r2SCAN gives NaYSeTe in R3m a m$_e$* of 0.50 m₀.

LDA gives orthorhombic Cd3 Mg1 Se2 Te2 in No. 35 a m$_e$* of 0.08 m₀.

PBEsol gives monoclinic H1 K1 O2 Se1 in No. 11 (remark: doubtful) a m$_e$* of 1.09 m₀.

MS-PBEl gives trigonal Li2 Nb2 Se3 Te1 in No. 156 a m$_e$* of 0.52 m₀.

LDA predicts that tetragonal Lu2 Nb1 O8 P1 in No. 111 has a m$_e$* of 2.14 m₀.

PBEsol gives rhombohedral Ga1 La1 Se2 in No. 166 a m$_e$* of 0.61 m₀.

PBEsol predicts that rhombohedral Ge1 Ni1 O6 Y2 in No. 148 has a m$_e$* of 2.93 m₀.

r2SCAN gives triclinic Cd4 Hg1 Se6 Zn1 in No. 1 a m$_e$* of 0.08 m₀.

HSEsol+SOC gives monoclinic Ge4 N8 Si1 Sn1 in No. 6 a m$_e$* of 0.29 m₀.

PBEsol gives tetragonal Br2 Cl4 Fr2 K1 Sc1 in No. 139 (remark: doubtful) a m$_e$* of 2.20 m₀.

PBEsol gives rhombohedral Al1 B1 Ga4 N6 in No. 146 a m$_e$* of 0.25 m₀.

r2SCAN+rVV10 predicts that YAsO2S in P3m1 has a m$_e$* of 0.58 m₀.

r2SCAN+D3(BJ) gives trigonal S2 Se2 Sn1 Ti1 in No. 164 (remark: doubtful: the gap is so narrow that the bands may be inverted) a m$_e$* of 0.83 m₀.

MS-PBEl predicts that triclinic Al1 Ga1 O1 S3 Zn1 in No. 1 has a m$_e$* of 0.29 m₀.

vdW-DF-cx gives Zn3CdBi2P2N8 in P1 a m$_e$* of 0.48 m₀.

AK13 predicts that triclinic Al1 Ga1 S1 Se1 Te1 in No. 1 (remark: doubtful) has a m$_e$* of 1.21 m₀.